Ba2CN2BrCl (No. 1)
functional: r2SCAN meta-GGA
mean atomic volume: 25.9 Å³/atom